1. monoclinic Sr2In3 [C2/m], silver substitutional on indium (Ag_In) (9-fold site), on 1 of 18 sublattice sites: DFT-PBEsol substitutional energy 0.3 eV
2. Mg3Ag2Al7 [R-3m], Si substituting for Al (7-fold site), 1 in 28: r2SCAN+SOC (remark: doubtful: it includes the strain energy of another functional's geometry) substitutional energy 0.3 eV
3. V3Ag2SbS6 [P31m], Cl substituting for S (3-fold site), 1 in 18: hybrid DFT (HSE06) substitutional energy -0.2 eV
4. rhombohedral In3GaP2As2 [R3m], selenium substitutional on phosphorus (Se_P) (site 1 of 4), on 1 of 12 sublattice sites: r2SCAN+D3(BJ)-ATM substitutional energy 0.2 eV
5. triclinic Hf3Ge [P1], aluminum substitutional on germanium (Al_Ge), on 1 of 8 sublattice sites: hybrid DFT (HSE06) (remark: doubtful: it includes the strain energy of another functional's geometry) substitutional energy 1.5 eV
6. monoclinic In4GaAl3N8 [Pm], scandium substitutional on indium (Sc_In) (site 2 of 4), on 1 of 8 sublattice sites: DFT (r2SCAN) substitutional energy -3.6 eV
7. triclinic Pt4S3Se3Te2 [P1], bismuth substitutional on tellurium (Bi_Te) (site 1 of 2), on 1 of 4 sublattice sites: MS-B86bl (remark: doubtful: it includes the strain energy of another functional's geometry) substitutional energy 0.5 eV
8. M-fergusonite LuNbO4, selenium substitutional on oxygen (Se_O) (3-fold site), on 1 of 16 sublattice sites: DFT-PBEsol substitutional energy 5.5 eV
9. Ta4GaAlC2 [P-6m2], N substituting for C, 1 in 8: hybrid DFT (HSE06) (remark: doubtful: it includes the strain energy of another functional's geometry) substitutional energy -0.1 eV
10. monoclinic Mg3Au2Zn4 [C2/m], mercury substitutional on zinc (Hg_Zn) (next to 2 Au, 6 Mg and 2 Zn), on 1 of 16 sublattice sites: hybrid DFT (HSE06) (remark: doubtful: it includes the strain energy of another functional's geometry) substitutional energy 0.0 eV
11. tetragonal Nb4Sn3 [I4/mmm], gallium substitutional on tin (Ga_Sn) (14-fold site), on 1 of 15 sublattice sites: DFT-PBEsol (remark: doubtful) substitutional energy -0.1 eV
12. orthorhombic InGa4AlP6 [Pmm2], boron substitutional on gallium (B_Ga) (site 2 of 4), on 1 of 8 sublattice sites: DFT-PBEsol substitutional energy 1.1 eV
13. stannite Cu2HgSnSe4 [I-42m], Ta substituting for Sn, 1 in 4: DFT (r2SCAN) substitutional energy -0.1 eV
14. hexagonal ZnSe, lead substitutional on zinc (Pb_Zn), on 1 of 18 sublattice sites: DFT (r2SCAN) substitutional energy 1.6 eV
15. monoclinic In3AlSe6 [Cm], zirconium substitutional on indium (Zr_In) (4-fold site), on 1 of 12 sublattice sites: rVV10 substitutional energy -2.1 eV
16. monoclinic RbHgSbSe3 [P21/c], aluminum substitutional on mercury (Al_Hg), on 1 of 4 sublattice sites: PET-OMAD-S (machine-learned potential) substitutional energy -1.4 eV
17. cubic SrPd4In [F-43m], gold substitutional on palladium (Au_Pd), on 1 of 16 sublattice sites: DFT (LDA) (remark: doubtful: it includes the strain energy of another functional's geometry) substitutional energy -0.1 eV
18. tetragonal La2Pd4Ge3Si [P-4m2], silver substitutional on palladium (Ag_Pd) (site 1 of 3), on 1 of 16 sublattice sites: DFT (r2SCAN) substitutional energy 1.0 eV
19. monoclinic La3SnO3 [C2/m], bismuth substitutional on tin (Bi_Sn), on 1 of 4 sublattice sites: DFT (r2SCAN) substitutional energy -0.9 eV
20. rhombohedral Co2MoSi3 [R3m], germanium substitutional on silicon (Ge_Si) (site 1 of 3), on 1 of 12 sublattice sites: PET-MAD-S 1.6 (machine-learned potential) substitutional energy 0.6 eV
21. trirutile Ta2VO6, niobium substitutional on tantalum (Nb_Ta), on 1 of 8 sublattice sites: DFT-PBEsol (remark: not the ground state) substitutional energy 0.4 eV
22. orthorhombic TiGeTe4 [Cmc21], selenium substitutional on tellurium (Se_Te) (site 4 of 4), on 1 of 24 sublattice sites: PET-OMAD-S+D3(BJ) (machine-learned potential) substitutional energy -0.3 eV
23. cubic Fe2Pt [Fd-3m], iridium substitutional on platinum (Ir_Pt), on 1 of 8 sublattice sites: DFT (r2SCAN) substitutional energy 0.5 eV
24. A15 V3Au [Pm-3n], zinc substitutional on gold (Zn_Au), on 1 of 8 sublattice sites: DFT-PBEsol substitutional energy 0.1 eV